| formula | symmetry | case | functional | surface energy [J/m²] |
|---|---|---|---|---|
| ordered Ga0.75Al0.25P0.25As0.75(010) surface | Cm | film thickness 4.0 Å | DFT-PBEsol | 0.61 |